Crystal  Space group  Case  Functional  Remark  Result
ordered NbMoS3.5Se0.5  #6  neutral vacancy on the sulfur sublattice (site 1 of 7), 24-atom cell  r2SCAN+D3(BJ)  -  mean radial displacement of the defect's first coordination shell (positive outward) 0.069 Å; largest displacement of a host atom 0.214 Å
Ga2Rh3V(110) slab  #123  6.0 Å film  r2SCAN+SOC  -  vacuum work function 4.65 eV
Zn2MgS2Se(100) slab  #44  11.7 Å film  DFT (PBEsol)  -  EA 3.66 eV
Ga2S2Te  #109  substitutional copper impurity at the gallium site, 1 in 16  DFT (LDA)  doubtful: it includes the strain energy of another functional's geometry  ΔE_sub 2.53 eV